First-principles data

Task: estimate the PBEsol+DMFT result for cubic AlRuBa2O6 (Fm-3m) (remark: not the ground state).
Answer: maximum PM-phase persistent d-shell moment 2.323 μB and largest instantaneous d-electron local moment 2.647 μB

Q: What does PBEsol+DMFT give for the Cd_Zn defect in hexagonal ZnMn4N3 (P63/mmc) (doped with 16.7% cadmium)?
A: The maximum PM-phase persistent d-shell moment is 4.292 μB and the largest instantaneous d-electron local moment is 4.385 μB.

Task: estimate the PBEsol+DMFT result for trigonal MoWV2Te8 (P3m1).
Answer: maximum PM-phase persistent d-shell moment 0.783 μB and largest instantaneous d-electron local moment 2.007 μB

Q: What does PBEsol+DMFT give for tetragonal In3Pt12Fe (P4/mmm)?
A: The maximum PM-phase persistent d-shell moment is 2.927 μB and the largest instantaneous d-electron local moment is 3.058 μB.

Q: What does PBEsol+DMFT give for the Zr_Ba defect (4-fold site) in palmierite-type Nb2Ba3O8 (1 out of 6)?
A: The maximum PM-phase persistent d-shell moment is 0.673 μB and the largest instantaneous d-electron local moment is 1.598 μB.

Task: estimate the PBEsol+DMFT result for cubic strontium nickelate.
Answer: maximum PM-phase persistent d-shell moment 0.077 μB and largest instantaneous d-electron local moment 1.209 μB

Task: estimate the PBEsol+DMFT result for Mn substituting for Hf in Hf2AlGe4 (P-4m2) (1 in 8).
Answer: maximum PM-phase persistent d-shell moment 2.762 μB and largest instantaneous d-electron local moment 3.147 μB

Q: What does PBEsol+DMFT give for NbIr (Pnma)?
A: The maximum PM-phase persistent d-shell moment is 0.090 μB, the largest instantaneous d-electron local moment is 1.715 μB and the QP mass enhancement is 1.074.

Q: What does PBEsol+DMFT give for tetragonal BiCuCaBaO5 (P4mm)?
A: The maximum PM-phase persistent d-shell moment is 0.039 μB and the largest instantaneous d-electron local moment is 0.421 μB.

Task: estimate the PBEsol+DMFT result for the neutral Co_Y defect (next to 8 Ni) in tetragonal Ni2CoY3 (P4/mmm) (24 atoms per supercell).
Answer: maximum PM-phase persistent d-shell moment 0.912 μB and largest instantaneous d-electron local moment 1.637 μB

Task: estimate the PBEsol+DMFT result for the (11-20) trigonal RuVBaO6 surface (P312) (d_slab = 7.7 Å) (remark: not the ground state).
Answer: maximum PM-phase persistent d-shell moment 1.715 μB and largest instantaneous d-electron local moment 2.106 μB

Q: What does PBEsol+DMFT give for Pd substituting for Ca in cubic CaSiO3 perovskite (Pm-3m) (25% Pd)?
A: The maximum PM-phase persistent d-shell moment is 1.754 μB and the largest instantaneous d-electron local moment is 1.812 μB.

Q: What does PBEsol+DMFT give for the Ga_Mg defect in cubic TiMg6O8 (Fm-3m) (1 out of 24) (remark: doubtful: the result may have an error that comes from the set-up or the analysis)?
A: The maximum PM-phase persistent d-shell moment is 0.023 μB and the largest instantaneous d-electron local moment is 1.104 μB.

Task: estimate the PBEsol+DMFT result for Mn substituting for Fe in GdFe2 (Fd-3m) (1 in 16).
Answer: maximum PM-phase persistent d-shell moment 2.355 μB and largest instantaneous d-electron local moment 2.904 μB

Q: What does PBEsol+DMFT give for cubic Rh4Ru4Mn4SiGe3 (P-43m)?
A: The maximum PM-phase persistent d-shell moment is 3.752 μB and the largest instantaneous d-electron local moment is 3.881 μB.

Q: What does PBEsol+DMFT give for the Pd_Au defect in rhombohedral Au3NiAs8 (R-3) (doped with 16.7% palladium)?
A: The maximum PM-phase persistent d-shell moment is 0.091 μB and the largest instantaneous d-electron local moment is 1.036 μB.